Computed values

zinc-blende ZnS (space group F-43m), +2% equibiaxial strain in (001) / PET-OMAD-S (machine-learned potential) / mean lattice thermal conductivity at 300 K 39.33 W/(m K) / lattice thermal conductivity across the c axis at 300 K 38.81 W/(m K) / lattice thermal conductivity along the c axis at 300 K 40.35 W/(m K) / mean lattice thermal conductivity at 300 K with a single isotope of each element 44.38 W/(m K); vs measured: unstrained ZnS (F-43m): thermal conductivity 27 W/(m K) (m-ZnS grade); unstrained ZnS (cubic, F-43m): thermal conductivity 0.27 W/(cm K) (300 K)
delafossite ScCuO2 (space group R-3m), +3% equibiaxial strain in (10-10) / PET-MAD-S 1.6 (machine-learned potential) / mean lattice thermal conductivity at 300 K 18.82 W/(m K) / lattice thermal conductivity across the c axis at 300 K 14.15 W/(m K) / lattice thermal conductivity along the c axis at 300 K 28.16 W/(m K) / mean lattice thermal conductivity at 300 K with a single isotope of each element 19.14 W/(m K)
KYO2 (space group R-3m) / PET-MAD-S 1.6 (machine-learned potential) / mean lattice thermal conductivity at 300 K 7.494 W/(m K) / lattice thermal conductivity across the c axis at 300 K 9.454 W/(m K) / lattice thermal conductivity along the c axis at 300 K 3.572 W/(m K) / mean lattice thermal conductivity at 300 K with a single isotope of each element 7.534 W/(m K)
antifluorite Na2Se / DFT-PBEsol (remark: doubtful) / mean lattice thermal conductivity at 300 K 4.513 W/(m K) / mean lattice thermal conductivity at 300 K with a single isotope of each element 4.564 W/(m K)
CuAu-ordered Ga0.5Al0.5N / PET-OMat-S (machine-learned potential) / mean lattice thermal conductivity at 300 K 124.4 W/(m K) / lattice thermal conductivity across the c axis at 300 K 138.8 W/(m K) / lattice thermal conductivity along the c axis at 300 K 95.50 W/(m K) / mean lattice thermal conductivity at 300 K with a single isotope of each element 132.5 W/(m K)
CaMg2As2 (space group P-3m1), under 1 GPa / PET-OMat-S (machine-learned potential) / mean lattice thermal conductivity at 300 K 5.963 W/(m K) / lattice thermal conductivity across the c axis at 300 K 6.242 W/(m K) / lattice thermal conductivity along the c axis at 300 K 5.406 W/(m K) / mean lattice thermal conductivity at 300 K with a single isotope of each element 6.032 W/(m K)
ordered Mg0.5Zn0.5O (space group P6_3mc) / PET-OMAD-S+D3(BJ) (machine-learned potential) / mean lattice thermal conductivity at 300 K 35.45 W/(m K) / lattice thermal conductivity across the c axis at 300 K 41.64 W/(m K) / lattice thermal conductivity along the c axis at 300 K 23.07 W/(m K) / mean lattice thermal conductivity at 300 K with a single isotope of each element 38.76 W/(m K)
half-Heusler LiZnP, -1% uniaxial strain parallel to [001] / PET-MAD-S 1.6 (machine-learned potential) / mean lattice thermal conductivity at 300 K 10.11 W/(m K) / lattice thermal conductivity across the c axis at 300 K 10.27 W/(m K) / lattice thermal conductivity along the c axis at 300 K 9.792 W/(m K) / mean lattice thermal conductivity at 300 K with a single isotope of each element 10.39 W/(m K)
zinc-blende CdS (space group F-43m) / PET-OMAD-S (machine-learned potential) / mean lattice thermal conductivity at 300 K 16.77 W/(m K) / mean lattice thermal conductivity at 300 K with a single isotope of each element 17.68 W/(m K); vs measured: CdS (P63mc): thermal conductivity 0.2 W/(cm K) (300 K)
half-Heusler YPtSb, under 1 GPa / PET-OMAD-S (machine-learned potential) / mean lattice thermal conductivity at 300 K 6.920 W/(m K) / mean lattice thermal conductivity at 300 K with a single isotope of each element 6.950 W/(m K)
ordered Li2Se0.25S0.75 (space group Pm-3m) / PET-OMat-S (machine-learned potential) / mean lattice thermal conductivity at 300 K 6.294 W/(m K) / mean lattice thermal conductivity at 300 K with a single isotope of each element 6.555 W/(m K)
rock-salt MgS, under 15 GPa / DFT-PBEsol / mean lattice thermal conductivity at 300 K 54.43 W/(m K) / mean lattice thermal conductivity at 300 K with a single isotope of each element 58.47 W/(m K)